Calculations on tetragonal BBa2N3Sr (P4/mmm) with r2SCAN shifted to the HSE06 gap yield a refractive index at long wavelengths of 2.26, an electronic permittivity of 5.12, a refractive index at 589 nm of 2.47, a birefringence at long wavelengths of 0.517, a birefringence at 589 nm of 0.609 and an onset of direct absorption at 1 per μm of 1.95 eV.
Calculations on monoclinic C8H2Br4S2 (C2/c) with r2SCAN+rVV10 shifted to the HSE06 gap yield a refractive index at long wavelengths of 2.01, an electronic permittivity of 4.05, a refractive index at 589 nm of 2.11, a birefringence at long wavelengths of 0.486, a birefringence at 589 nm of 0.597 and a Abbe number of 13.
With r2SCAN shifted to the HSE06 gap, we obtain for barite-type EuO4S a refractive index at long wavelengths of 1.71, an electronic permittivity of 2.92, a refractive index at 589 nm of 1.73, a birefringence at long wavelengths of 0.023, a birefringence at 589 nm of 0.024 and a Abbe number of 52. In experiments on it, the refractive index is 1.666 (BaSO4 type, single crystal, at 589 nm, least principal value).
Calculations on monoclinic AlO6VY2 (P21/c) with r2SCAN+U shifted to the HSE06 gap yield a refractive index at long wavelengths of 1.99, an electronic permittivity of 3.94, a refractive index at 589 nm of 2.02, a birefringence at long wavelengths of 0.017, a birefringence at 589 nm of 0.019 and a Abbe number of 40.
Calculations on monoclinic BaBr8Pb2Sn (P2/m) with r2SCAN+rVV10 shifted to the HSE06 gap yield a refractive index at long wavelengths of 2.11, an electronic permittivity of 4.44, a refractive index at 589 nm of 2.22, a birefringence at long wavelengths of 0.044, a birefringence at 589 nm of 0.045 and a Abbe number of 12.
Calculations on orthorhombic PS4Tl3 (Pnma) with r2SCAN+rVV10 shifted to the HSE06 gap yield a refractive index at long wavelengths of 2.60, an electronic permittivity of 6.76, a refractive index at 589 nm of 2.81, a birefringence at long wavelengths of 0.007, a birefringence at 589 nm of 0.013 and an onset of direct absorption at 1 per μm of 2.99 eV.
Calculations on rhombohedral CsO8RbRe2 (R-3m) with r2SCAN shifted to the HSE06 gap yield a refractive index at long wavelengths of 1.77, an electronic permittivity of 3.13, a refractive index at 589 nm of 1.80, a birefringence at long wavelengths of 0.008, a birefringence at 589 nm of 0.009 and a Abbe number of 34.
With r2SCAN+U shifted to the HSE06 gap, we obtain for Mn6O5F7 (P1) a refractive index at long wavelengths of 2.13, an electronic permittivity of 4.55, a refractive index at 589 nm of 2.71, a birefringence at long wavelengths of 0.391, a birefringence at 589 nm of 1.385 and an onset of direct absorption at 1 per μm of 2.00 eV.
With r2SCAN+rVV10 shifted to the HSE06 gap, we obtain for tetragonal Br5KSn2 (I4/mcm) a refractive index at long wavelengths of 2.24, an electronic permittivity of 5.02, a refractive index at 589 nm of 2.38, a birefringence at long wavelengths of 0.081, a birefringence at 589 nm of 0.123 and a Abbe number of 11.
Calculations on trigonal CsCm(SeO4)2 (P-3) with r2SCAN shifted to the HSE06 gap yield a refractive index at long wavelengths of 1.63, an electronic permittivity of 2.67, a refractive index at 589 nm of 1.65, a birefringence at long wavelengths of 0.023, a birefringence at 589 nm of 0.023 and a Abbe number of 53.
With r2SCAN+U shifted to the HSE06 gap, we obtain for cubic CrCu6O8 (Pm-3) a refractive index at long wavelengths of 2.92, an electronic permittivity of 8.54, a refractive index at 589 nm of 3.47, an onset of direct absorption at 1 per μm of 2.51 eV, a computed onset above band gap of 0.06 eV and an onset of direct absorption at 10 per μm of 2.52 eV.
With r2SCAN shifted to the HSE06 gap, we obtain for monoclinic MgO6Ti2Zn (C2/c) a refractive index at long wavelengths of 1.98, an electronic permittivity of 3.94, a refractive index at 589 nm of 2.03, a birefringence at long wavelengths of 0.115, a birefringence at 589 nm of 0.126 and a Abbe number of 33.